First-principles data

| Crystal | Symmetry | Case | Functional | Result | measured |
|---|---|---|---|---|---|
| L12 Zr3Al | - | - | DFT (r2SCAN) | density of states within about 0.2 eV of the Fermi energy 0.708 states/eV per atom; Fermi velocity averaged over the Fermi surface 3.289 10⁵ m/s | - |
| diamond cubic Sn | - | at 6 GPa | DFT (PBEsol) | length of lattice vector a 6.306 Å; density ρ 6.289 g/cm^3; average nearest-neighbour interatomic distance 2.731 Å; shortest bond length from Sn to its first coordination sphere 2.731 Å; maximum first-shell bond length around tin 2.731 Å; volume strain ε_V -10.42 % | Sn (α, Fd-3m) at ambient pressure: a = 6.46 Å, density 5.76 g/cm³ (293 K) |
| A15 Nb3Sn | - | +1.5% biaxial strain in the (001) plane, other dimensions held | DFT (r2SCAN) | density of states within about 0.2 eV of the Fermi energy 1.280 states/eV per atom; average in-plane stress (σ_xx + σ_yy)/2 (tensile > 0) 4.748 GPa | - |
| ordered Zr0.25Ti0.75NiSn | P-43m | - | PET-OMAD-S (machine-learned potential) | polycrystalline shear wave velocity 3.029 km s⁻¹; Debye characteristic temperature from elastic data 387.9 K | - |